Computed values

When Sc2Te3 (R-3c) is calculated with GGA-PBEsol, the bulk modulus K is 52 GPa.